Within HSE06 with spin-orbit coupling where it matters, at 300 K, HgCdAl₄Te₈ (C2, no. 5) (carriers: holes) is found to have a density-of-states mass of the holes in HSE06 of 0.40 mₑ.